Compound & Case & Theory & Remark & Result \\
\hline
hydroxyl-covered m-ZrO$_2$($\bar{1}$11) bearing 4.5 bridging OH/nm² & ordered monolayer of the silanetriol C18H40O3Si (O-H* + R-Si(OH)3 → O-Si(OH)2R* + H2O, R = octadecyl) & r2SCAN+rVV10 on rev-vdW-DF2 geometries & not checked against measurements; the silanes aren't cross-linked; a small difference, which magnifies errors; at one density or more, includes a rearrangement of the surface; at one density or more, protons moved, so the layer isn't quite the equation's product & energy change per molecule added on taking the packing density from 2.25 to 4.51 per nm² (negative if energy is released) -2.1 eV \\
tetragonal (P42/nmc) HfO$_2$:Al,H with Al at a cation-site fraction of 3.12% and H at an anion-site fraction of 1.56% & stress-free, Hf$_{31}$AlO$_{63}$H SQS supercell, one configuration & DFT-PBEsol & the same calculation in r2SCAN+rVV10 missed its lab check; the tetragonal cell is distorted, and is tetragonal only on average & mean static dielectric constant at fixed strain 29.4; ε$_{min}$^S (static, smallest principal value) 18.7; intermediate principal static dielectric constant at constant strain 31.8; highest principal static k value at fixed strain 37.5 \\
Ni at the Σ3(112)[1$\bar{1}$0] symmetric tilt GB in fcc Rh & substitutional at Rh site, 2.83 solute atoms/nm² & DFT-PBEsol & the functionals differ on the solute's moment & magnetic moment of the Ni solute 0.00 Bohr magnetons \\
reaction Mo((CH3)3CN)2(N(CH3)2)2* → Mo(CH3C(CH2)(CH3)N)((CH3)3CN)(N(CH3)2)2* + H* on Mo(321) precovered with 3.0 N(CH3)2 per nm² & A = 1.67 nm² & optB88-vdW//rev-vdW-DF2 & the same calculation in rev-vdW-DF2 missed its lab check on clean surfaces' barriers; it binds differently on the clean surface & coverage-induced shift of the transition-state energy from its clean-surface value, both relative to the gas phase 3.92 eV \\
Ga vacancy near the interface of amorphous Al2O3 on β-Ga2O3(-201) & β-Ga$_2$O$_3$, d = 2.3 Å from interface 1 & TASK & one site in one model; one charge is only metastable; includes a wider rearrangement of the stack; the same calculation in HSE06 missed its lab check & (0/-1) trap energy level above the β-Ga$_2$O$_3$ valence band (E$_T$ − E$_V$) -0.71 eV \\
amorphous gallium-zinc oxide (1:1 Ga:Zn) & Ga atom (bonded to 5 O; to 4 O without the defect; 3.21 Å from the defect) at interstitial H (charge -1; as H on metal; nearest metals Ga at 1.5 Å, Zn at 2.8 Å, Zn at 2.9 Å, Ga at 3.1 Å and Ga at 3.2 Å) & DFT-r2SCAN & such values missed their lab check; a learned potential made the glass; usually not the lowest form at this charge & ⁷¹Ga quadrupolar coupling constant C_Q -15.6 MHz; η$_Q$ 0.72 \\
the reaction (CH3)2NNH2* → N(CH3)2* + NH2* on Ru(0001) precovered with 2.5 acac per nm² & 1.59 nm² cell, acac: acetylacetonate & rev-vdW-DF2 & this method missed its lab check on clean surfaces' barriers; any barrier to entering the layer is left out & apparent activation energy relative to the gas-phase reactant -0.61 eV \\
gaseous SbCl2(NEtMe)⁻ & doublet, anion of: dichloro(ethylmethylamido)antimony & ωB97X-D3(BJ) & - & vibrational zero-point energy 3.043 eV \\